When the etch step H(g) → H (on the site's own Si), with the surface's Si-Si (the named bond) parted (the first reaction of H• near the Si-Si back bond of (*Si)2SiCl2; once the site has reacted with 1 Cl2) on Si(111) covered by 1 ML Cl (one per top Si atom) (1.15 nm² cell) is calculated with rev-vdW-DF2//r2SCAN+rVV10 (remark: not checked against measurements; an adsorbed atom starts beneath the surface; includes the strain of a crowded layer), the adsorption energy before reaction (negative if bound) is -0.07 eV. When the reaction CH3Cl(g) → CH3* + Cl* (dissociative adsorption; CH3 goes to the C atom and Cl to the Si atom) at an atom of a step's edge and a top atom bonded to it (bare C and bare Si) on H-precovered 4H-SiC(0001) surface with bilayer steps, bare only where the reaction needs open sites (2.62 nm² cell) is calculated with HSE06-D3(BJ)//r2SCAN+rVV10 with a ωB97M-V cluster correction (remark: not checked against measurements), the adsorption energy before reaction (negative if bound) is -0.87 eV and the reaction energy (from the separated reactants to the product) is -3.89 eV.